Relaxed structures from a DFT study of these cases:
- a regular Si-Si bond with added H and OH near the interface of SiO2 on Si(001) (model 3)
- a regular Si-Si bond near the interface of SiO2 on Si(001) (model 3)

They can include metastable forms and reference structures, such as a clean host or a free molecule. Learned potentials proposed many of the starting structures, and made any amorphous part.

A periodic cell (H8O70Si133, charge +2), relaxed in r2SCAN:
211
Lattice="10.8886 0 0 0 10.8886 0 0.5359 0.1607 30.0152" pbc="T T T"
O 2.825 8.214 0.15
O 8.33 2.731 0.249
Si 4.392 4.116 0.637
Si 1.671 7.124 0.603
Si 3.944 9.335 0.62
Si 1.288 1.292 0.698
Si 9.145 9.103 0.744
Si 7.261 1.586 0.77
Si 9.444 3.794 0.844
Si 7.455 7.392 0.766
Si 2.824 5.433 1.847
Si 5.586 8.23 1.938
Si 2.843 0.059 1.957
Si 8.329 5.539 1.966
Si 0.1 8.226 1.965
Si 5.679 2.785 2.05
Si 8.313 10.863 2.085
Si 0.061 2.633 2.171
Si 4.235 1.406 3.321
Si 1.496 4.11 3.315
Si 4.228 6.786 3.253
Si 1.465 9.594 3.331
Si 6.985 4.186 3.387
Si 9.723 6.812 3.37
Si 6.851 9.591 3.397
Si 9.642 1.284 3.508
Si 2.861 8.181 4.619
Si 2.867 2.765 4.68
Si 8.302 2.762 4.74
Si 0.171 5.458 4.727
Si 5.566 5.495 4.709
Si 8.29 8.195 4.675
Si 5.543 0.066 4.753
Si 0.158 10.87 4.805
Si 1.53 6.845 6.049
Si 4.182 9.545 6.044
Si 1.512 1.404 6.073
Si 6.925 1.422 6.094
Si 4.219 4.124 6.061
Si 9.687 4.102 6.081
Si 6.938 6.853 6.061
Si 9.641 9.521 6.096
Si 8.301 0.043 7.429
Si 0.15 2.747 7.442
Si 5.574 2.781 7.438
Si 2.874 5.491 7.427
Si 8.305 5.474 7.404
Si 0.141 8.173 7.42
Si 5.567 8.215 7.412
Si 2.848 10.916 7.418
Si 4.204 1.407 8.759
Si 9.662 1.398 8.807
Si 1.516 4.113 8.78
Si 6.951 4.137 8.79
Si 9.676 6.81 8.771
Si 4.23 6.856 8.8
Si 1.481 9.559 8.777
Si 6.922 9.58 8.774
Si 5.56 0.077 10.113
Si 2.882 2.768 10.144
Si 11.036 5.451 10.131
Si 2.848 8.221 10.147
Si 8.293 8.183 10.086
Si 8.302 2.778 10.162
Si 5.602 5.495 10.155
Si 11.029 10.918 10.152
Si 9.626 9.535 11.449
Si 1.527 1.398 11.493
Si 6.872 1.452 11.493
Si 4.247 4.134 11.515
Si 9.689 4.122 11.531
Si 1.507 6.804 11.482
Si 6.975 6.851 11.509
Si 4.212 9.623 11.482
Si 8.205 10.892 12.739
Si 10.957 8.123 12.779
Si 5.588 8.255 12.788
Si 2.905 0.107 12.901
Si 11.088 2.756 12.858
Si 2.897 5.484 12.873
Si 8.334 5.494 12.9
Si 5.569 2.816 12.95
Si 9.53 1.386 14.022
Si 1.517 9.427 14.021
Si 4.277 6.929 14.17
Si 6.858 9.632 14.196
Si 1.576 4.102 14.254
Si 6.993 4.171 14.308
Si 9.7 6.82 14.304
Si 4.217 1.49 14.379
Si 11.062 10.927 15.106
Si 2.833 8.216 15.501
Si 8.263 8.281 15.513
Si 8.384 2.715 15.556
Si 11.109 5.437 15.619
Si 5.731 5.725 15.593
Si 5.58 0.085 15.677
Si 3.061 3.03 15.799
O 1.066 1.001 16.031
H 10.589 10.101 16.54
Si 10.116 3.683 16.805
Si 3.885 9.796 16.836
Si 4.213 4.686 16.935
Si 1.796 6.635 16.89
Si 7.261 1.202 16.951
Si 6.666 7.386 16.961
Si 9.211 9.631 17.103
Si 0.827 2.048 17.268
O 2.345 2.631 17.286
O 3.013 5.692 17.464
H 2.939 10.75 17.467
O 8.366 10.952 17.488
O 1.06 7.389 18.147
O 6.764 2.074 18.236
H 9.664 4.019 18.165
O 5.05 4.119 18.215
Si 5.201 8.69 18.324
O 9.639 8.749 18.428
O 0.335 1.154 18.526
O 7.54 7.032 18.593
H 8.097 7.841 18.698
Si 6.308 3.445 18.963
O 7.57 4.505 19.013
Si 10.684 7.62 19.098
O 9.823 6.234 19.224
O 5.992 9.861 19.172
O 4.7 7.591 19.427
Si 8.291 5.823 19.567
Si 10.983 1.26 20.137
O 9.397 1.217 20.509
O 5.867 3.112 20.454
O 11.161 8.197 20.508
O 0.739 2.662 20.569
Si 5.713 10.402 20.698
O 4.694 0.761 20.756
O 0.776 10.827 20.801
O 3.293 2.937 21.051
O 8.092 6.084 21.117
Si 4.636 7.646 21.065
Si 4.738 2.296 21.29
O 7.116 10.906 21.27
O 1.679 5 21.369
Si 1.814 3.378 21.548
O 3.128 7.277 21.489
O 5.064 9.151 21.503
Si 11.01 9.501 21.479
Si 8.647 0.296 21.634
O 5.655 6.585 21.718
O 9.418 9.757 21.654
Si 2.401 6.093 22.326
Si 7.022 6.017 22.359
O 5.225 2.4 22.823
O 6.909 4.478 22.811
O 0.811 9.2 22.89
O 1.454 2.858 23.025
O 8.726 1.016 23.06
O 3.549 5.276 23.123
O 1.379 6.709 23.4
O 7.514 6.953 23.569
Si 6.142 3.382 23.738
H 1.826 3.269 23.814
Si 0.629 8.014 23.99
O 9.961 7.652 24.128
Si 8.111 1.161 24.551
O 7.167 2.475 24.577
Si 3.883 5.094 24.692
O 5.217 4.201 24.769
Si 8.574 7.184 24.787
O 7.26 10.709 24.905
O 2.621 4.262 25.279
O 4.091 6.541 25.357
O 1.227 8.477 25.397
O 9.35 1.399 25.551
O 8.759 5.767 25.551
O 5.504 8.781 25.737
H 2.726 10.497 25.711
O 8.05 8.343 25.791
Si 6.938 9.517 25.967
O 0.75 2.68 26.188
Si 4.573 7.646 26.446
Si 2.105 9.379 26.43
Si 2.021 3.574 26.621
Si 10.159 2.213 26.687
O 9.346 3.576 27.036
Si 8.988 5.161 27.04
O 3.265 8.397 27.033
O 3.161 2.641 27.272
O 5.328 4.167 27.448
O 6.952 10.203 27.435
O 1.659 4.771 27.63
O 5.415 6.842 27.579
O 1.134 9.968 27.583
O 5.387 1.46 27.745
O 10.208 6.013 27.708
O 10.362 1.175 27.916
O 7.628 5.377 27.873
Si 4.584 2.835 28.01
Si 6.045 5.455 28.141
Si 6.164 0.247 28.497
Si 0.603 5.534 28.579
Si 11.036 10.748 28.598
O 9.924 9.714 29.177
O 1.393 6.751 29.289
H 7.703 7.324 29.348
O 5.108 10.2 29.296
O 7.224 0.941 29.491
O 4.388 3.13 29.596
O 10.937 4.467 29.647
H 2.315 2.363 29.675
O 5.78 5.362 29.744
O 0.943 0.309 29.931

A periodic cell (H8O70Si133, charge +2), relaxed in r2SCAN:
211
Lattice="10.8886 0 0 0 10.8886 0 0.5359 0.1607 30.0152" pbc="T T T"
O 2.831 8.213 0.148
O 8.337 2.73 0.244
Si 4.394 4.118 0.627
Si 1.677 7.125 0.602
Si 3.952 9.333 0.619
Si 1.294 1.292 0.692
Si 9.15 9.104 0.739
Si 7.267 1.586 0.764
Si 9.452 3.793 0.839
Si 7.459 7.393 0.763
Si 2.828 5.432 1.844
Si 5.591 8.229 1.939
Si 2.848 0.059 1.952
Si 5.683 2.787 2.041
Si 8.335 5.539 1.961
Si 0.104 8.227 1.962
Si 8.316 10.863 2.081
Si 0.067 2.632 2.167
Si 4.24 1.408 3.316
Si 1.5 4.109 3.313
Si 4.231 6.785 3.251
Si 1.47 9.595 3.328
Si 6.989 4.186 3.381
Si 9.727 6.812 3.367
Si 6.855 9.591 3.396
Si 9.645 1.284 3.504
Si 2.864 8.18 4.617
Si 2.872 2.765 4.678
Si 8.305 2.762 4.736
Si 0.175 5.457 4.725
Si 5.57 5.494 4.705
Si 8.294 8.194 4.675
Si 5.546 0.067 4.75
Si 0.161 10.87 4.801
Si 1.533 6.845 6.048
Si 4.184 9.545 6.042
Si 1.516 1.404 6.07
Si 6.928 1.422 6.092
Si 4.224 4.124 6.06
Si 9.689 4.102 6.079
Si 6.941 6.851 6.06
Si 9.646 9.522 6.093
Si 8.304 0.043 7.427
Si 0.152 2.746 7.44
Si 5.578 2.781 7.437
Si 2.877 5.491 7.426
Si 8.306 5.472 7.403
Si 0.144 8.174 7.419
Si 5.571 8.215 7.41
Si 2.85 10.915 7.417
Si 4.205 1.409 8.757
Si 9.665 1.397 8.807
Si 1.517 4.114 8.777
Si 6.957 4.13 8.793
Si 9.673 6.814 8.767
Si 4.235 6.855 8.799
Si 1.484 9.559 8.779
Si 6.924 9.582 8.773
Si 5.563 0.081 10.111
Si 2.881 2.767 10.144
Si 11.032 5.454 10.121
Si 2.854 8.222 10.148
Si 8.291 8.185 10.087
Si 8.308 2.771 10.172
Si 5.607 5.491 10.153
Si 11.03 10.916 10.154
Si 1.524 1.398 11.497
Si 6.875 1.442 11.506
Si 4.249 4.131 11.511
Si 9.697 4.126 11.531
Si 1.503 6.803 11.471
Si 6.976 6.849 11.51
Si 9.624 9.536 11.453
Si 4.219 9.63 11.481
Si 10.961 8.124 12.774
Si 5.586 8.253 12.785
Si 8.207 10.882 12.763
Si 2.904 0.105 12.902
Si 11.091 2.763 12.864
Si 2.889 5.482 12.855
Si 8.34 5.494 12.902
Si 5.572 2.819 12.954
Si 9.524 1.408 14.029
Si 1.503 9.439 14.022
Si 4.242 6.939 14.147
Si 6.869 9.59 14.219
Si 1.603 4.097 14.258
Si 6.983 4.191 14.311
Si 9.724 6.808 14.303
Si 4.218 1.489 14.378
Si 11.056 10.952 15.104
Si 2.798 8.205 15.506
Si 8.306 8.248 15.55
Si 8.362 2.729 15.571
Si 11.132 5.426 15.616
Si 5.709 5.774 15.557
Si 5.572 10.954 15.66
Si 3.091 3.032 15.824
O 1.098 1.013 16.012
H 10.536 10.158 16.455
Si 10.125 3.683 16.794
Si 3.855 9.798 16.818
Si 7.228 1.194 16.939
Si 4.256 4.704 16.944
Si 1.796 6.614 16.924
Si 6.689 7.378 16.972
Si 9.2 9.647 17.115
Si 0.834 2.051 17.251
O 2.353 2.638 17.3
O 3.043 5.694 17.484
H 2.933 10.753 17.479
O 8.338 10.958 17.477
O 6.677 2.013 18.234
H 9.729 4.034 18.165
O 5.162 4.212 18.219
O 1.054 7.321 18.201
Si 5.231 8.764 18.286
O 9.78 8.887 18.414
O 11.208 1.16 18.502
O 7.145 6.722 18.643
Si 6.329 3.397 18.989
O 9.665 6.312 19.042
O 7.695 4.301 19.135
H 6.255 6.836 19.126
Si 10.627 7.64 19.067
O 5.933 9.944 19.177
O 4.888 7.564 19.417
Si 8.239 5.76 19.541
Si 10.946 1.227 20.111
O 9.36 1.19 20.483
O 5.803 3.082 20.456
O 11.062 8.117 20.536
O 0.702 2.618 20.586
Si 5.672 10.425 20.721
O 0.72 10.766 20.739
O 4.624 0.751 20.827
O 3.244 2.933 21.091
O 8.106 6.068 21.096
Si 4.665 7.631 21.069
Si 4.688 2.295 21.326
O 7.071 10.924 21.299
O 1.634 4.983 21.367
O 3.147 7.221 21.39
O 5.038 9.143 21.497
Si 10.949 9.462 21.458
Si 8.615 0.297 21.633
Si 1.755 3.36 21.565
O 5.686 6.577 21.72
O 9.368 9.751 21.674
Si 2.399 6.08 22.285
Si 7.062 6 22.357
O 5.199 2.418 22.849
O 6.929 4.463 22.804
O 0.786 9.207 22.862
O 8.713 1.044 23.047
O 1.382 2.868 23.047
O 3.549 5.277 23.093
O 1.418 6.742 23.365
O 7.55 6.943 23.558
Si 6.142 3.391 23.745
H 1.767 3.283 23.829
Si 0.649 8.028 23.972
O 9.994 7.632 24.143
Si 8.113 1.172 24.545
O 7.155 2.477 24.591
Si 3.879 5.112 24.668
O 5.228 4.242 24.76
Si 8.597 7.178 24.788
O 7.276 10.71 24.897
O 2.624 4.275 25.265
O 4.078 6.565 25.324
O 1.264 8.505 25.366
O 9.359 1.412 25.536
O 8.764 5.761 25.553
O 5.519 8.781 25.719
H 2.749 10.526 25.73
O 8.066 8.344 25.78
Si 6.952 9.518 25.958
O 0.758 2.691 26.18
Si 4.58 7.65 26.425
Si 2.124 9.395 26.424
Si 2.031 3.583 26.61
Si 10.169 2.216 26.678
O 9.353 3.575 27.039
Si 8.997 5.159 27.043
O 3.281 8.408 27.025
O 3.173 2.648 27.253
O 5.352 4.154 27.439
O 6.96 10.199 27.427
O 5.419 6.829 27.548
O 1.672 4.776 27.625
O 1.139 9.96 27.575
O 5.387 1.45 27.741
O 10.219 6.013 27.704
O 10.373 1.171 27.901
O 7.638 5.38 27.878
Si 4.593 2.832 28.001
Si 6.052 5.451 28.129
Si 6.171 0.242 28.493
Si 0.613 5.534 28.576
Si 11.043 10.746 28.591
O 9.93 9.715 29.172
O 1.401 6.751 29.287
H 7.701 7.327 29.346
O 5.121 10.193 29.294
O 7.232 0.942 29.481
O 4.39 3.132 29.585
O 10.946 4.464 29.641
H 2.32 2.366 29.67
O 5.773 5.369 29.73
O 0.951 0.31 29.922

A periodic cell (H8O70Si133, charge +1, net moment 1 μB), relaxed in r2SCAN:
211
Lattice="10.8886 0 0 0 10.8886 0 0.5359 0.1607 30.0152" pbc="T T T"
O 2.819 8.218 0.143
O 8.312 2.733 0.244
Si 4.378 4.097 0.616
Si 1.672 7.123 0.598
Si 3.938 9.339 0.613
Si 1.272 1.283 0.675
Si 9.14 9.086 0.734
Si 7.25 1.579 0.761
Si 7.442 7.388 0.761
Si 9.416 3.795 0.86
Si 2.818 5.425 1.829
Si 2.827 0.059 1.944
Si 5.574 8.231 1.929
Si 5.656 2.767 2.035
Si 8.3 5.537 1.972
Si 0.09 8.214 1.958
Si 8.307 10.855 2.066
Si 0.049 2.625 2.155
Si 4.212 6.785 3.236
Si 4.215 1.4 3.314
Si 1.481 4.109 3.296
Si 1.448 9.593 3.317
Si 6.952 4.179 3.375
Si 9.705 6.809 3.363
Si 6.839 9.594 3.383
Si 9.627 1.28 3.492
Si 2.843 8.179 4.602
Si 5.528 0.064 4.741
Si 2.849 2.767 4.665
Si 8.282 2.76 4.72
Si 0.156 5.454 4.713
Si 5.541 5.495 4.694
Si 8.274 8.199 4.663
Si 0.14 10.869 4.789
Si 4.196 4.128 6.048
Si 1.51 6.848 6.034
Si 6.914 6.857 6.037
Si 4.163 9.544 6.026
Si 1.49 1.408 6.053
Si 6.906 1.426 6.08
Si 9.664 4.103 6.061
Si 9.623 9.527 6.082
Si 8.282 0.048 7.415
Si 11.015 2.75 7.422
Si 5.555 2.788 7.42
Si 2.853 5.496 7.413
Si 8.278 5.481 7.374
Si 5.548 8.217 7.393
Si 11.01 8.179 7.403
Si 2.827 10.919 7.393
Si 4.18 1.412 8.731
Si 9.64 6.82 8.738
Si 9.641 1.406 8.792
Si 1.489 4.119 8.757
Si 6.93 4.15 8.768
Si 4.21 6.862 8.784
Si 1.462 9.569 8.758
Si 6.899 9.585 8.754
Si 5.536 0.085 10.083
Si 2.856 2.769 10.116
Si 8.281 2.795 10.139
Si 5.582 5.504 10.14
Si 10.995 5.462 10.088
Si 2.831 8.234 10.126
Si 8.268 8.191 10.068
Si 11.011 10.927 10.136
Si 1.458 6.819 11.426
Si 9.601 9.548 11.427
Si 1.507 1.407 11.48
Si 6.844 1.468 11.453
Si 4.215 4.136 11.484
Si 9.67 4.14 11.509
Si 6.95 6.868 11.498
Si 4.196 9.639 11.462
Si 8.178 10.919 12.7
Si 11.067 2.775 12.837
Si 2.831 5.491 12.797
Si 10.94 8.139 12.752
Si 5.564 8.279 12.778
Si 2.886 0.113 12.889
Si 5.541 2.815 12.918
Si 8.319 5.509 12.882
Si 9.513 1.405 13.986
Si 1.486 9.449 14.009
Si 4.19 6.925 14.075
Si 1.564 4.118 14.232
Si 6.862 9.659 14.178
Si 6.954 4.179 14.261
Si 9.693 6.842 14.283
Si 4.201 1.492 14.371
Si 11.015 10.937 15.102
Si 8.357 2.731 15.517
Si 5.655 5.756 15.451
Si 2.798 8.205 15.469
Si 8.246 8.289 15.478
Si 11.095 5.447 15.602
Si 5.573 0.095 15.675
Si 3.057 3.046 15.791
O 1.041 1.022 16.002
H 10.475 10.129 16.4
Si 10.078 3.704 16.782
Si 6.703 7.273 16.823
Si 3.923 9.721 16.814
Si 4.244 4.708 16.895
Si 1.787 6.628 16.894
Si 7.254 1.241 16.954
Si 9.141 9.612 17.12
Si 0.798 2.065 17.239
O 2.316 2.653 17.261
O 3.03 5.698 17.435
H 2.982 10.649 17.503
O 8.34 10.968 17.482
H 9.591 4.07 18.12
O 6.825 2.16 18.233
O 5.122 4.194 18.174
O 1.07 7.329 18.182
Si 5.312 8.602 18.248
O 9.796 8.856 18.381
O 0.329 1.17 18.506
Si 6.369 3.54 18.97
O 7.601 4.603 19.116
Si 10.67 7.651 19.091
O 5.986 9.854 19.085
O 9.797 6.29 19.266
O 7.476 7.243 19.447
O 4.817 7.54 19.428
H 6.528 7.088 19.57
Si 8.316 5.899 19.809
Si 10.999 1.28 20.116
O 5.859 3.153 20.439
O 9.422 1.255 20.512
O 0.768 2.682 20.535
O 11.174 8.225 20.508
Si 5.747 10.395 20.606
O 4.723 0.754 20.666
O 0.793 10.855 20.798
O 3.309 2.908 21.072
Si 4.738 7.632 21.071
Si 4.766 2.271 21.246
O 7.143 10.92 21.175
O 1.739 5.008 21.347
O 8.306 5.731 21.413
Si 1.832 3.383 21.528
O 3.233 7.263 21.497
O 5.134 9.154 21.464
Si 11.023 9.526 21.468
Si 8.649 0.325 21.608
O 5.801 6.579 21.693
O 9.441 9.804 21.686
Si 2.458 6.096 22.307
Si 7.085 5.937 22.468
O 5.258 2.288 22.785
O 0.82 9.217 22.887
O 8.651 1.058 23.037
O 1.43 2.886 23.006
O 6.766 4.473 23.035
O 3.582 5.269 23.133
O 1.424 6.728 23.363
O 7.519 6.948 23.648
H 1.727 3.347 23.799
Si 6.038 3.266 23.814
Si 0.66 8.017 23.968
O 10.001 7.633 24.158
Si 8.088 1.129 24.549
O 7.078 2.385 24.67
Si 3.83 5.037 24.707
O 4.995 3.94 24.84
Si 8.617 7.162 24.823
O 7.313 10.631 24.897
O 2.469 4.362 25.28
O 4.178 6.455 25.383
O 1.278 8.472 25.373
O 9.349 1.393 25.522
O 8.797 5.727 25.56
O 5.549 8.726 25.737
H 2.784 10.48 25.754
O 8.106 8.303 25.861
Si 6.978 9.468 25.981
O 0.752 2.644 26.205
Si 4.618 7.595 26.45
Si 2.146 9.346 26.431
Si 2.004 3.571 26.617
Si 10.155 2.175 26.678
Si 9.023 5.132 27.047
O 3.297 8.342 27.018
O 9.357 3.541 27.058
O 3.215 2.667 27.172
O 5.413 4.154 27.448
O 6.956 10.185 27.435
O 5.458 6.828 27.611
O 1.163 9.92 27.586
O 5.39 1.448 27.727
O 1.679 4.697 27.715
O 10.255 5.989 27.683
O 10.353 1.113 27.887
O 7.683 5.376 27.906
Si 4.61 2.841 27.966
Si 6.098 5.443 28.162
Si 6.162 0.238 28.485
Si 0.617 5.521 28.599
Si 11.044 10.703 28.582
O 9.932 9.67 29.162
O 1.405 6.754 29.276
H 7.696 7.328 29.341
O 5.1 10.2 29.285
O 7.221 0.936 29.476
O 4.362 3.142 29.547
H 2.299 2.341 29.637
O 10.91 4.499 29.682
O 5.809 5.338 29.759
O 0.933 0.289 29.917

A periodic cell (H8O70Si133), relaxed in r2SCAN:
211
Lattice="10.8886 0 0 0 10.8886 0 0.5359 0.1607 30.0152" pbc="T T T"
O 2.801 8.204 0.138
O 8.31 2.718 0.245
Si 4.407 4.111 0.647
Si 1.642 7.116 0.593
Si 3.921 9.328 0.61
Si 1.278 1.32 0.714
Si 9.139 9.114 0.742
Si 7.244 1.576 0.781
Si 9.419 3.794 0.827
Si 7.45 7.394 0.76
Si 2.811 5.422 1.831
Si 5.572 8.227 1.927
Si 2.826 0.052 1.952
Si 8.318 5.538 1.964
Si 0.09 8.224 1.967
Si 5.681 2.783 2.071
Si 8.303 10.858 2.095
Si 0.038 2.647 2.171
Si 4.219 6.776 3.243
Si 4.226 1.393 3.322
Si 1.489 4.106 3.315
Si 1.462 9.585 3.334
Si 6.989 4.181 3.4
Si 9.715 6.804 3.371
Si 6.84 9.577 3.399
Si 9.634 1.285 3.509
Si 2.857 8.168 4.62
Si 2.858 2.752 4.679
Si 0.166 5.45 4.731
Si 5.558 5.487 4.708
Si 8.28 8.182 4.682
Si 5.535 0.053 4.757
Si 8.3 2.754 4.753
Si 0.155 10.867 4.8
Si 1.511 1.391 6.08
Si 6.923 1.406 6.097
Si 4.215 4.107 6.057
Si 9.688 4.089 6.092
Si 1.527 6.832 6.053
Si 6.93 6.835 6.069
Si 4.18 9.526 6.051
Si 9.643 9.516 6.088
Si 5.57 2.764 7.435
Si 2.873 5.47 7.427
Si 8.301 5.457 7.414
Si 0.138 8.167 7.416
Si 5.565 8.195 7.426
Si 2.845 10.895 7.425
Si 8.304 10.915 7.431
Si 0.149 2.73 7.453
Si 4.215 1.38 8.759
Si 9.667 1.373 8.819
Si 1.514 4.1 8.785
Si 6.948 4.106 8.796
Si 4.226 6.824 8.81
Si 9.668 6.812 8.766
Si 1.483 9.535 8.788
Si 6.937 9.556 8.777
Si 2.883 2.737 10.134
Si 11.032 5.462 10.115
Si 8.294 8.165 10.113
Si 5.58 10.935 10.109
Si 8.3 2.748 10.172
Si 5.607 5.468 10.166
Si 2.846 8.187 10.16
Si 11.024 10.878 10.169
Si 1.541 1.359 11.483
Si 6.902 1.388 11.515
Si 4.247 4.092 11.508
Si 9.678 4.145 11.495
Si 1.482 6.794 11.51
Si 6.971 6.827 11.535
Si 9.632 9.498 11.496
Si 4.251 9.57 11.465
Si 11.073 2.767 12.764
Si 5.595 8.226 12.836
Si 8.231 10.848 12.815
Si 5.588 2.772 12.928
Si 2.902 5.462 12.851
Si 8.348 5.492 12.926
Si 10.962 8.11 12.866
Si 2.936 10.916 12.856
Si 9.624 1.414 13.976
Si 1.545 9.468 14.058
Si 1.55 4.066 14.17
Si 4.252 6.88 14.192
Si 4.264 1.375 14.307
Si 6.97 4.156 14.288
Si 6.912 9.518 14.295
Si 9.648 6.821 14.412
Si 10.833 10.711 15.134
H 9.812 9.658 15.383
Si 8.36 2.679 15.484
Si 2.768 8.127 15.535
Si 2.975 2.838 15.624
Si 11.088 5.343 15.592
Si 5.679 5.652 15.597
Si 5.594 10.886 15.696
Si 8.149 8.143 15.781
O 0.411 0.371 16.588
Si 10.084 3.583 16.76
Si 4.175 4.448 16.784
Si 3.932 9.635 16.849
Si 7.322 1.143 16.916
O 2.192 2.186 16.932
Si 1.786 6.448 16.926
Si 0.648 1.814 17.274
Si 6.711 7.008 17.261
O 3.01 5.454 17.365
O 8.511 10.98 17.38
H 3.011 10.582 17.531
Si 8.882 9.395 17.593
O 10.386 8.858 17.959
O 4.997 3.836 18.05
H 9.658 3.984 18.113
O 6.825 1.942 18.253
O 1.153 6.922 18.348
Si 5.165 8.456 18.384
O 0.432 1.536 18.833
O 9.497 6.411 18.842
Si 6.285 3.336 18.881
O 7.491 4.426 18.939
Si 10.67 7.554 18.919
O 8.183 8.978 19.02
Si 7.922 6.011 19.105
H 7.352 9.435 19.234
O 5.738 9.77 19.275
O 4.544 7.468 19.54
Si 10.87 1.182 20.317
O 5.74 3.056 20.364
O 10.943 8.026 20.441
O 9.253 1.012 20.503
O 7.703 6.319 20.704
O 0.636 10.641 20.736
Si 5.51 10.31 20.808
O 4.601 0.737 20.905
O 3.154 2.874 21.069
O 0.501 2.41 21.203
Si 4.423 7.572 21.158
Si 4.646 2.313 21.284
Si 10.887 9.314 21.415
O 6.98 10.67 21.355
O 2.92 7.128 21.541
O 1.478 4.808 21.645
O 4.764 9.105 21.594
Si 8.524 11 21.651
Si 1.748 3.2 21.83
O 9.337 9.611 21.792
O 5.461 6.606 21.921
Si 6.977 6.093 22.138
Si 2.269 5.961 22.451
O 6.984 4.533 22.604
O 5.181 2.551 22.798
O 0.815 9.024 22.773
O 8.632 0.928 23.03
O 3.491 5.193 23.182
O 7.639 6.958 23.345
O 1.768 2.684 23.353
Si 6.213 3.51 23.606
O 1.347 6.606 23.603
H 2.262 3.166 24.023
Si 0.636 8 24.005
O 9.974 7.699 24.233
Si 8.072 1.205 24.508
O 7.209 2.571 24.46
O 5.402 4.396 24.696
Si 3.967 5.119 24.713
Si 8.527 7.198 24.679
O 7.165 10.815 24.962
O 4.066 6.592 25.347
O 1.267 8.617 25.341
O 2.825 4.199 25.41
O 9.344 1.438 25.481
O 8.662 5.796 25.497
O 7.923 8.354 25.652
O 5.415 8.857 25.774
H 2.808 10.568 25.823
Si 6.876 9.556 25.947
O 0.759 2.714 26.203
Si 2.114 9.436 26.446
Si 4.528 7.675 26.459
Si 10.146 2.24 26.631
Si 2.046 3.564 26.675
O 9.319 3.6 26.963
Si 8.943 5.181 26.97
O 3.211 8.393 27.071
O 3.107 2.588 27.403
O 5.265 4.158 27.439
O 6.957 10.169 27.453
O 1.65 4.795 27.632
O 10.178 6.018 27.644
O 5.381 6.842 27.569
O 1.107 10.001 27.58
O 5.398 1.447 27.727
O 7.59 5.365 27.832
O 10.312 1.193 27.865
Si 4.577 2.805 28.035
Si 6.009 5.447 28.115
Si 6.158 0.228 28.495
Si 0.556 5.545 28.549
Si 11.006 10.794 28.58
O 9.911 9.752 29.181
O 1.329 6.759 29.288
H 7.71 7.31 29.34
O 5.08 10.193 29.28
O 7.2 0.923 29.506
O 4.453 3.081 29.628
O 10.874 4.468 29.6
H 2.345 2.424 29.744
O 5.768 5.353 29.722
O 0.919 0.39 29.894
